First-principles data

We ran DFT (r2SCAN) on Ag1 Ge1 P1 (space group R3m) and found that its mass per unit volume is 6.017 g/cm3, its average nearest-neighbor distance is 2.548 angstrom, its a-axis lattice constant is 3.538 angstrom, its unit-cell parameter c is 16.15 angstrom and its mean distance d_avg of the 14 nearest atoms from the Ag site is 3.238 angstrom.

We ran DFT (r2SCAN) on B4 Sc1 V1 (space group Immm) and found that its mass per unit volume is 4.393 g/cm3, its average nearest-neighbor distance is 1.957 angstrom, its a-axis lattice constant is 3.045 angstrom, its lattice constant b is 5.267 angstrom, its unit-cell parameter c is 6.559 angstrom and its mean distance d_avg of the 12 nearest atoms from the V site is 2.401 angstrom.

When Al2 Cu5 Zn1 (space group Cmmm) is calculated with DFT (r2SCAN), the mass per unit volume is 7.330 g/cm3, the average nearest-neighbor distance is 2.494 angstrom, the a-axis lattice constant is 6.370 angstrom, the lattice constant b is 7.855 angstrom, the unit-cell parameter c is 3.958 angstrom and the mean distance d_avg of the 12 nearest atoms from the Cu site is 2.621 angstrom.

We ran hybrid DFT (HSE06) on Mo1 O8 Sr2 W1 (space group I-4) and found that its mass per unit volume is 5.452 g/cm3, its average nearest-neighbor distance is 1.907 angstrom, its a-axis lattice constant is 5.435 angstrom, its unit-cell parameter c is 12.03 angstrom and its mean separation ⟨d⟩ between strontium and its 8 closest neighbors is 2.615 angstrom.

When Al1 Ga2 Sb3 (space group I-4m2) is calculated with DFT (r2SCAN), the mass per unit volume is 5.058 g/cm3, the average nearest-neighbor distance is 2.662 angstrom, the a-axis lattice constant is 4.352 angstrom, the unit-cell parameter c is 18.43 angstrom and the mean distance d_avg of the 4 nearest atoms from the Sb site is 2.664 angstrom.

When Ba1 Bi1 O6 Sb1 (space group P312) is calculated with DFT (r2SCAN), the mass per unit volume is 6.250 g/cm3, the average nearest-neighbor distance is 2.095 angstrom, the a-axis lattice constant is 5.469 angstrom, the unit-cell parameter c is 5.786 angstrom and the mean distance d_avg of the 6 nearest atoms from the Sb site is 2.002 angstrom.

When Ag1 Ca1 Cl1 S1 (space group R-3m) is calculated with HSE06+D3, the mass per unit volume is 3.829 g/cm3, the average nearest-neighbor distance is 2.686 angstrom, the a-axis lattice constant is 4.152 angstrom, the unit-cell parameter c is 37.56 angstrom and the mean distance d_avg of the 7 nearest atoms from the S site is 2.732 angstrom.

We ran hybrid DFT (HSE06) on K2SO4 (space group I4/mmm) and found that its mass per unit volume is 3.299 g/cm3, its average nearest-neighbor distance is 1.940 angstrom, its a-axis lattice constant is 3.720 angstrom, its unit-cell parameter c is 12.68 angstrom and its mean distance d_avg of the 6 nearest atoms from the S site is 1.748 angstrom. Experimentally, K2SO4 (arcanite, Pnma) has a density of 2.66 g/cm³ (298 K).